According to rev-vdW-DF2, SiI3OC(CH3)(CHC(CH3)(O)) adsorbed on Ru/Si-terminated CsCl-type RuSi(110) (remark: a lower, chelated state may have been missed) has a smallest bond length between O of the adsorbate and Si of the surface of 1.77 Å, a smallest bond length between C of the adsorbate and Ru of the surface of 2.21 Å, a smallest bond length between I of the adsorbate and Ru of the surface of 2.78 Å, a longest C–C bond in the adsorbed species of 1.53 Å, a longest C-O bond length in the adsorbate of 1.47 Å and an O-Si bond length of the adsorbed species of 1.62 Å. According to r2SCAN on r2SCAN+rVV10 geometries, a surface O atom (bonded to 2 Si; 1.3 Å below the surface's top heavy atom; one of 4 alike) of (101) surface of α-cristobalite SiO2 with a single-silanol density of 4.9 nm⁻² has a ground-state Bader charge of O of -1.61 e and a QTAIM charge of O in the presence of the core hole, including the hole's charge of -0.88 e.